First-principles data

DFT-r2SCAN run on As2 Ba2 O1 Zn2 in C2/m finished: heat capacity per unit mass at constant volume and 298 K = 0.290 J/(g K)
DFT-r2SCAN run on F6 Ga1 In1 Si1 in P3m1 finished: heat capacity per unit mass at constant volume and 298 K = 0.558 J/(g K)
DFT-r2SCAN run on N2 O3 Ti3 in Cmc2₁ finished: heat capacity per unit mass at constant volume and 298 K = 0.656 J/(g K)
r2SCAN+U run on NiPdF6 in R-3 finished: heat capacity per unit mass at constant volume and 298 K = 0.577 J/(g K)
DFT-r2SCAN run on olivine-type NaLuSiO₄ finished: heat capacity per unit mass at constant volume and 298 K = 0.433 J/(g K)
DFT-r2SCAN run on Cs1 Na1 O3 Ti1 in Cmcm finished: heat capacity per unit mass at constant volume and 298 K = 0.484 J/(g K)
r2SCAN+rVV10 run on Br6 Ca1 Rb4 in R3̄c finished: heat capacity per unit mass at constant volume and 298 K = 0.313 J/(g K)
DFT-r2SCAN run on Ag1 S1 Sc1 Se1 in R3m finished: heat capacity per unit mass at constant volume and 298 K = 0.355 J/(g K)
DFT-r2SCAN run on BiAl(BO3)2 in C2 finished: heat capacity per unit mass at constant volume and 298 K = 0.435 J/(g K)
r2SCAN+U run on rodolicoite (FePO₄) finished: heat capacity per unit mass at constant volume and 298 K = 0.646 J/(g K)
r2SCAN+rVV10 run on Cs2SiP2 in Ibam finished: heat capacity per unit mass at constant volume and 298 K = 0.317 J/(g K)
DFT-r2SCAN run on zinc-blende ZnO finished: heat capacity per unit mass at constant volume and 298 K = 0.489 J/(g K)